DFT-r2SCAN run on Ga-site-doped GaAs (F-43m) with 3.4×10²⁰ Sc atoms per cm³ (1.56% of that sublattice), neutral dopants on a regular lattice, r2SCAN cell of the dopant-free crystal, SOC off (remark: not checked against measurements) finished: mean position above E_v of the Sc d level in the conduction band = 1.87 eV, E_min − E_VBM for the Sc d level in the conduction band = 1.63 eV, top of the Sc-derived d level resonant in the conduction band, referenced to E_v = 2.22 eV, electron filling of the scandium d level resonant with the conduction band = 0.0 %, Sc site-projected character of the CB-resonant Sc d state = 51 %